Q: What does r²SCAN give for CaMg4Pb2Ge (P4/mmm, no. 123)?
A: The net moment is 0.00 μB/atom.

Task: estimate the r2SCAN+rVV10 result for Na2AgBiBr6 (R3, no. 146).
Answer: volume 29.8 Å³/atom

Task: estimate the r²SCAN result for MgCdIn (Imm2, no. 44).
Answer: volume 22.7 Å³/atom

Q: What does r2SCAN+rVV10 give for CrSI (P4_2/mmc, no. 131)?
A: The volume is 24.1 Å³/atom.

Q: What does r2SCAN+rVV10 give for CsInSi2S6 (I4/mcm)?
A: The volume is 31.4 Å³/atom.

Task: estimate the HSE result for CsBr2Cl (R3m).
Answer: calculated least direct gap 3.55 eV

Task: estimate the r²SCAN result for Mn2Fe2N (P4/mmm).
Answer: net moment 2.47 μB/atom

When LaMnO3 (Pnma) is measured, the ordered moment is 3.7 μB (for Mn).
Q: What does r²SCAN give for LaMnO3 (Imma)?
A: The largest atomic moment is 3.39 μB, the magnetisation is 0.78 T, the size of the spin polarisation at Fermi level is 100 % and the lead of parallel spins over the best other order is 65.7 meV per magnetic atom.